Formula	System	Functional	Remark	Stable charge across the gap of β-Ga2O3 [e]
V_O–F pair near the amorphous Al2O3/β-Ga2O3(-201) heterointerface	d_int = 1.4 Å (in a-Al2O3, from interface #1)	HISS	one site in one model; shallow levels aren't counted	1